Calculated properties

According to PBEsol, orthorhombic K2BiSbF12 (Cmmm) ([100] axis strained by +3%, remaining dimensions unchanged) (remark: doubtful) has a shortest K–neighbor distance in the first coordination shell of 2.635 Å and a maximum distance from K to its first-shell neighbors of 2.707 Å.